Computed values

Q: What does DFT-PBE give for Li2BiPF12 [P-1]?
A: The ΔH<sub>f</sub> is -2.44 eV per atom.

Q: What does DFT (r2SCAN) give for trigonal PbSnGe<sub>2</sub> [P3m1, no. 156] (remark: doubtful: it includes the strain energy of another functional's geometry)?
A: The ΔH<sub>f</sub> is 0.15 eV per atom.

Q: What does MACE-MPA-0 (machine-learned potential) give for Na2AlBZrO6 [R3m]?
A: The ΔH<sub>f</sub> is -2.63 eV per atom.

Task: estimate the PBE+U result for monoclinic EuPt<sub>2</sub>Ge<sub>2</sub> [P2<sub>1</sub>/c, no. 14].
Answer: ΔH<sub>f</sub> -0.81 eV per atom

Task: estimate the DFT (r2SCAN) result for L10 FePd (spins ferromagnetic) (remark: doubtful: it includes the strain energy of another functional's geometry).
Answer: ΔH<sub>f</sub> -0.11 eV per atom

Task: estimate the DFT-PBE result for Cs2AgScCl6 [P-3m1].
Answer: ΔH<sub>f</sub> -2.03 eV per atom

Q: What does rSCAN give for monoclinic In<sub>2</sub>GaAlO<sub>6</sub> [Cm, no. 8] (remark: doubtful: it includes the strain energy of another functional's geometry)?
A: The ΔH<sub>f</sub> is -2.17 eV per atom.

Task: estimate the PET-OMat-S+D3(BJ) (machine-learned potential) result for BiSeS [C2/m].
Answer: ΔH<sub>f</sub> -0.36 eV per atom

Task: estimate the DFT-PBE result for SrSnP [P-6m2].
Answer: ΔH<sub>f</sub> -0.50 eV per atom

Task: estimate the DFT-PBE result for Th2Zn17-type Sm<sub>2</sub>Fe<sub>15</sub>Si<sub>2</sub>.
Answer: ΔH<sub>f</sub> -0.06 eV per atom

Q: What does PET-OMAD-S+D3(BJ) (machine-learned potential) give for trigonal Mo<sub>2</sub>SSe<sub>3</sub> [P-3m1, no. 164] (P-3m1 order with 5% unlike pairs)?
A: The ΔH<sub>f</sub> is -0.79 eV per atom.

As measured, FeTiO3 (R-3) has a formation enthalpy of -1231.9 kJ/mol (ilmenite, 298 K, internally consistent dataset, optimised value).
Task: estimate the PBE+rVV10L result for ilmenite FeTiO<sub>3</sub> (remark: doubtful: it includes the strain energy of another functional's geometry).
Answer: ΔH<sub>f</sub> -2.28 eV per atom